Compound & Space group & Theory & Remark & Formation energy per atom [eV/atom] \\
\hline
Ba₂HgAuAs₂ & P6̄m2, no. 187 & r2SCAN meta-GGA & - & -0.9 \\
Al₃BN₂P₂ & P3m1, no. 156 & rMS-RPBEl & - & -0.6 \\
InGaAl₂N₃As & Pm, no. 6 & HSE06 hybrid DFT & - & -0.4 \\
Ni₂Sn & Pmmn, no. 59 & r2SCAN meta-GGA & - & 0.0 \\
Fr₂WOCl₅ & I4mm, no. 107 & optB86b-vdW & doubtful: it includes the strain energy of another functional's geometry & -1.8 \\
BaMgIn2Ge & Imm2 & HSE06 hybrid DFT & - & -0.4 \\
CaLaIrCu & Amm2, no. 38 & HSE06 hybrid DFT & - & -0.4 \\
TaNiCu & P6̄m2, no. 187 & DFT-LDA & - & -0.1 \\
KTlAu₄Nb₂S₈ & Pm, no. 6 & vdW-DF-C09 & doubtful: it includes the strain energy of another functional's geometry & -0.6 \\
Fe₂Rh₄SnPb & Cmmm, no. 65 & r2SCAN meta-GGA & - & -0.2 \\
HfMo₂Si₆ & C222, no. 21 & MS1 & - & -0.3 \\
HfPt₆Si₄ & P6̄m2, no. 187 & r2SCAN meta-GGA & - & -0.8 \\
Sr2RuAgN & P4/mmm & r2SCAN meta-GGA & - & -0.4 \\
LaYCu₂ & Amm2, no. 38 & HSE06 hybrid DFT & doubtful: it includes the strain energy of another functional's geometry & -0.2 \\
Hf₃TiBi₂P₂ & P3m1, no. 156 & RPA@r²SCAN & - & -0.8 \\
B₂AlP₂As & I4̄m2, no. 119 & r2SCAN meta-GGA & - & -0.3 \\